Simulation summary

Q: What does GGA-PBEsol give for Sr2SeSO2 in Cc (remark: doubtful: the cells may differ in a second way, such as a distortion that only some of them made, so their differences needn't come from the stated change)?
A: The density is 4.213 g/cm^3 and the ⟨dNN⟩ is 2.016 Å.

Task: estimate the GGA-PBE result for CaCd2ZnO4 in P3m1, no. 156.
Answer: density 5.102 g/cm^3, ⟨dNN⟩ 2.141 Å, unit cell dimension a 3.595 Å, cell length c 11.46 Å and avg. NN distance at the Ca site (4 neighbors) 2.218 Å

Task: estimate the GGA-PBEsol result for MgZn2-type BaMg2.
Answer: density 3.181 g/cm^3, ⟨dNN⟩ 3.376 Å, unit cell dimension a 6.553 Å, cell length c 10.44 Å and avg. NN distance at the Ba site (16 neighbors) 3.859 Å
In experiments on it, a = 6.64, c = 10.66 Å (C14).

Q: What does GGA-PBE give for SnHfSiO6 in P2221, no. 17 (ordered P2221 structure with 0% unlike-atom pairs)?
A: The density is 3.829 g/cm^3, the ⟨dNN⟩ is 1.771 Å, the unit cell dimension a is 6.352 Å, the b lattice parameter is 9.710 Å and the cell length c is 5.924 Å.